crystal & space group & system & method & result \\
\hline
V8Rh & I4/mmm & - & HSEsol & density of states within about 0.2 eV of the Fermi level 0.775 states/eV per atom \\
La2Co2Al & Immm, #71 & - & MS-B86bl & density of states within about 0.2 eV of the Fermi level 0.780 states/eV per atom \\
MnAu5 & Cmmm & - & WC & density of states within about 0.2 eV of the Fermi level 0.394 states/eV per atom; spin polarisation near the Fermi level -22.66 %; largest spin moment on one atom 4.105 μB \\
α-Sn & Fd-3m & +6.75% shear strain between [110] and [001] & PBEsol & density of states within about 0.2 eV of the Fermi level 0.089 states/eV per atom; energy relative to the unstrained cell 12.60 meV/atom; shear stress 1.825 GPa \\
WAl & P4/mmm, #123 & on the lattice of TiAl & rMS-RPBEl & density of states within about 0.2 eV of the Fermi level 0.805 states/eV per atom; mean Fermi velocity 5.707 10⁵ m/s \\
TiS & P-6m2, #187 & - & optB88-vdW & density of states within about 0.2 eV of the Fermi level 0.220 states/eV per atom; mean Fermi velocity 2.132 10⁵ m/s \\
InMnVH6 & P312, #149 & - & PBEsol+SOC & density of states within about 0.2 eV of the Fermi level 0.233 states/eV per atom; largest spin moment on one atom 1.044 μB; largest orbital moment on one atom, in size 0.008 μB \\
BaMoSbO6 & P312, #149 & - & PBEsol & density of states within about 0.2 eV of the Fermi level 0.280 states/eV per atom; shear modulus (Hill average) 33.13 GPa; Young's modulus (Hill average) 87.90 GPa; elastic constant C11 193.6 GPa; elastic constant C12 108.9 GPa; elastic constant C13 43.47 GPa \\
AlScGa & P6_3/mmc, #194 & - & PBEsol & density of states within about 0.2 eV of the Fermi level 0.697 states/eV per atom \\
hexagonal GaTe & - & - & LDA & density of states within about 0.2 eV of the Fermi level 0.018 states/eV per atom \\
Ti3Pt4 & I4/mmm, #139 & -1.6% uniaxial strain along [100] & HSEsol & density of states within about 0.2 eV of the Fermi level 0.502 states/eV per atom; energy relative to the unstrained cell 1.367 meV/atom; uniaxial stress, positive in tension -1.644 GPa \\
Y2RuCoZn & Imm2, #44 & - & r2SCAN & density of states within about 0.2 eV of the Fermi level 0.703 states/eV per atom \\